- gaseous W(CO)5, name: pentacarbonyltungsten: ωB97M-V without VV10//ωB97X-D3(BJ) (remark: not checked against measurements) rotationally averaged electronic polarisability in the static limit 19.6 Å³
- gaseous Ni(C2H4)(CO)2, name: dicarbonyl(ethylene)nickel: ωB97M-V without VV10//ωB97X-D3(BJ) (remark: not checked against measurements) rotationally averaged electronic polarisability in the static limit 12.2 Å³
- gaseous SiHFClI, name: chlorofluoroiodosilane: ωB97M-V without VV10//ωB97X-D3(BJ) (remark: not checked against measurements) rotationally averaged electronic polarisability in the static limit 10.7 Å³
- gaseous BCl(OMe), name: chloro(methoxo)boron: ωB97M-V without VV10//ωB97X-D3(BJ) (remark: not checked against measurements) rotationally averaged electronic polarisability in the static limit 7.49 Å³
- gaseous Hf(SMe)4, name: tetrakis(methanethiolato)hafnium: ωB97M-V without VV10//ωB97X-D3(BJ) (remark: not checked against measurements) rotationally averaged electronic polarisability in the static limit 26.3 Å³
- gaseous MoOCl2, name: dichlorooxomolybdenum: ωB97M-V without VV10//ωB97X-D3(BJ) (remark: not checked against measurements) rotationally averaged electronic polarisability in the static limit 10.3 Å³
- gaseous ReO2H, name: hydridodioxorhenium: ωB97M-V without VV10//ωB97X-D3(BJ) (remark: not checked against measurements; a ground state's spin is unsure) rotationally averaged electronic polarisability in the static limit 6.49 Å³
- gaseous Hf(NCO)4, name: tetrakis(isocyanato)hafnium: ωB97M-V without VV10//ωB97X-D3(BJ) (remark: not checked against measurements) rotationally averaged electronic polarisability in the static limit 19.9 Å³
- gaseous SnCl3(NiPr2), name: trichloro(diisopropylamido)tin: ωB97M-V without VV10//ωB97X-D3(BJ) (remark: not checked against measurements) rotationally averaged electronic polarisability in the static limit 23.7 Å³
- gaseous SnMe3(SiH3), name: trimethyl(silyl)tin: ωB97M-V without VV10//ωB97X-D3(BJ) (remark: not checked against measurements) rotationally averaged electronic polarisability in the static limit 16.8 Å³
- gaseous Al(OAc)3, name: tris(acetato)aluminium: ωB97M-V without VV10//ωB97X-D3(BJ) (remark: not checked against measurements) rotationally averaged electronic polarisability in the static limit 15.6 Å³
- gaseous AsCl2(NEtMe), name: dichloro(ethylmethylamino)arsine: ωB97M-V without VV10//ωB97X-D3(BJ) (remark: not checked against measurements) rotationally averaged electronic polarisability in the static limit 16.0 Å³